{"compound": "trigonal RuCu2Al6", "space_group": "P-3m1, no. 164", "system": "substitutional iron impurity at the ruthenium site, 1 of 4 replaced", "method": "DFT-PBE", "average DOS within approximately ±0.4 eV of the Fermi level [states/eV per atom]": 0.424, "spin polarization near the Fermi level [%]": -7.97, "total magnetic moment per cell [μ_B]": 1.302, "maximum spin magnetic moment on a single atom [μ_B]": 0.962}
{"compound": "trigonal NbMoN2", "space_group": "P3m1, no. 156", "system": "neutral molybdenum vacancy (site 1 of 2), 32-atom host supercell, chemical potentials taken from the elemental phases", "method": "DFT-r2SCAN", "remark": "doubtful: it includes the strain energy of another functional's geometry", "defect formation energy [eV]": 2.48}
{"compound": "InGaNAs", "space_group": "P3m1", "system": "(11-20) surface, 3.8 Å film", "method": "revPBE", "CBM depth below vacuum [eV]": 3.50}
{"compound": "rhombohedral PbSnSe2", "space_group": "R-3m, no. 166", "system": "neutral lithium interstitial, 28 atoms/cell", "method": "revPBE", "computed E_gap (HOMO-LUMO) [eV]": 0.000}